Task: estimate the r²SCAN on r²SCAN+rVV10 geometries result for a surface Cu atom (bonded to 9 Cu, and to O of the adsorbate; 0.1 Å above the adsorbate-free surface's top heavy atom; one of 2 alike) beside intact adsorbed Si(nPr)(OMe)3 on adsorbate-free Cu(111) (coverage 0.67 per nm²).
Answer: initial-state Bader charge of Cu (no core hole) 0.13 e and net Bader charge of the core-ionized copper atom, core-hole charge included 0.63 e